Formula	Case	Theory	Remark	Result
amorphous SiO2 with a surface OH density of 4.1 nm⁻²	etch step (*O)2Si(OH)2 + H2O(g) → (*O)Si(OH)3 + *OH (H2O breaking the Si-O back bond; once the site has reacted with 1 H2O), at the Si that starts bonded to O at 1.61, O at 1.63, O at 1.63 and O at 1.63 Å, whose 1.63 Å bond breaks, 1.45 nm² cell	RPBE//r2SCAN+rVV10	not checked against measurements; one patch of a glass that a learned potential made; one site of one small amorphous model; the surface is metastable, as it has a lower form	adsorption energy E_ads before reaction (negative = exothermic) -0.36 eV; reaction energy from separated reactants to product -0.05 eV; ΔE_rxn (separated reactants → product, best site found) 0.06 eV
Si(100)-(2×1), with one Cl on each dimer atom	etch step (*Ge)2(*SiCl)SiCl + Cl(g) → (*Ge)2SiCl2 + *SiCl• (Cl• breaking the Si-Si dimer bond; Ge in place of two of the site's Si neighbours), 1.18 nm² cell	HSE06-D3(BJ)//r2SCAN+rVV10	not checked against measurements; without the halogen atom's spin-orbit coupling	E_ads before reaction (negative = bound) -0.24 eV